Compound, Space group, Functional, Remark, Result
Ra2CaRuO6, Fm-3m, DFT (r2SCAN), -, wavelength of the reflectance dip 480 nm; reflectance at the dip 21 %
monoclinic F5LiNaSc, C2/c, DFT (r2SCAN), -, Sc 3d electron count per atom (filled states) 1.0; Sc 3d-band center vs. VBM (occupied states) -1.91 eV; F 2p electron count per atom (filled states) 5.7; F 2p-band center vs. VBM (occupied states) -1.11 eV
Er2SiBr2, P-3m1, hybrid DFT (HSE06), 4f levels left out, computed energy gap 0.26 eV
rhombohedral As2HgNa2Rb2, R-3m, r²SCAN+rVV10, -, "me* (DOS) 0.27 m₀; effective density of states for electrons at T = 300 K 3.4e+18 cm⁻³; CB1–CB2 separation 1.96 eV; mh* 2.1 m₀; m*_DOS,h 8.5 m₀; Nv at 300 K 6.2e+20 cm⁻³"
monoclinic AgO5SeTl, C2/c, r²SCAN+SOC, -, r²SCAN energy gap with spin-orbit interaction 0.76 eV
trigonal GaInLa2Zn2, P3m1, DFT (r2SCAN), -, density of states at the Fermi level 0.095 per eV per atom
trigonal AtO6PtRb, P312, r²SCAN shifted to the HSE06 gap, -, refractive index at 589 nm (E ⊥ c) 3.33; nc(589 nm) 2.00
Sr2Ag2TeSF2, P4mm, DFT (r2SCAN), -, valence-band separation Ev1 − Ev2 0.00 eV